Simulation summary

r2SCAN+rVV10 predicts that NiCu6 (space group C2/m) (+0.75% uniaxial strain along [010]) has a mean atomic volume of 11.1 Å³/atom.
r2SCAN+D3(BJ) gives FeWCl7 (space group P1) a calculated density of 3.658 g/cc, a mean nearest-neighbour (NN) spacing of 2.236 Å, an a of 6.143 Å, a length of lattice vector b of 7.902 Å, a cell parameter along the c axis of 9.446 Å and a mean bond length between the W site and its 3 nearest neighbours of 2.255 Å.